When cubic MnPt$_6$Rh (Fm$\bar{3}$m, cubic) is calculated with DFT-r2SCAN, the E$_{form}$ is -0.3 eV/atom.
When tetragonal Au$_5$Mg$_4$Sb (P4/mmm, tetragonal) is calculated with DFT-r2SCAN, the E$_{form}$ is -0.4 eV/atom.
We ran DFT-r2SCAN on monoclinic Bi$_3$Pd$_8$Te (Cm, monoclinic) and found that its E$_{form}$ is -0.2 eV/atom.
When hexagonal AlGeHf$_4$N$_2$ (P$\bar{6}$m2, hexagonal) is calculated with DFT-r2SCAN, the E$_{form}$ is -1.2 eV/atom.
We ran DFT-r2SCAN on KSc(SO4)2 (C2/m) and found that its E$_{form}$ is -2.2 eV/atom.
When tetragonal InPd$_6$Zn (P4/mmm, tetragonal) is calculated with DFT-r2SCAN, the E$_{form}$ is -0.4 eV/atom.
When monoclinic Cl$_6$LiTl$_2$V (C2/m, monoclinic) is calculated with r2SCAN+U+rVV10, the E$_{form}$ is -1.5 eV/atom.
When rhombohedral Ba$_3$MoO$_8$Ti (R3m, rhombohedral) is calculated with DFT-r2SCAN, the E$_{form}$ is -3.0 eV/atom.
When triclinic C$_{22}$H$_{18}$CuN$_{10}$O$_{14}$S$_4$ (P$\bar{1}$, triclinic) is calculated with r2SCAN+rVV10, the E$_{form}$ is -0.1 eV/atom.
We ran r2SCAN+rVV10 on monoclinic Br$_4$Cl$_2$Ga$_2$Hf (C2/m, monoclinic) and found that its E$_{form}$ is -1.3 eV/atom.
We ran DFT-r2SCAN on monoclinic Ga$_8$Mo$_3$ (C2/m, monoclinic) and found that its E$_{form}$ is -0.1 eV/atom.
We ran r2SCAN+rVV10 on trigonal Cl$_6$GaKTh (P$\bar{3}$1c, trigonal) and found that its E$_{form}$ is -2.1 eV/atom.
When Ba4Te2I3 (P-3m1) is calculated with r2SCAN+rVV10, the E$_{form}$ is -2.0 eV/atom.
When AlB2-type B$_2$Gd is calculated with DFT-r2SCAN, the E$_{form}$ is -0.5 eV/atom.
When CuMgO2 (I41/amd) is calculated with r2SCAN+U, the E$_{form}$ is -1.9 eV/atom.
When monoclinic AsBa$_2$GaN (P2$_1$/m, monoclinic) is calculated with r2SCAN+rVV10, the E$_{form}$ is -0.9 eV/atom.